BiSCl [Pnma] was studied in optB86b-vdW, where its density ρ equals 5.71 g/cm³ and its decomposition energy (negative if stable) equals 6 meV per atom. When it is measured, the density is 6.04 g/cm³ (298 K, X-ray). Within r2SCAN+rVV10, beta-KBiP2Se6 is found to have a density ρ of 4.82 g/cm³, a decomposition energy (negative if stable) of -28 meV per atom and a cohesive energy of 3.17 eV per atom. CsRbAu2 [R-3m] was studied in r2SCAN+rVV10, where its density ρ equals 5.97 g/cm³, its decomposition energy (negative if stable) equals 110 meV per atom and its cohesive energy equals 2.49 eV per atom. Within r²SCAN, LiMgNiSi [F-43m] is found to have a density ρ of 3.88 g/cm³, a cohesive energy of 3.48 eV per atom and a density of states at the Fermi level of 0.32 per eV per atom.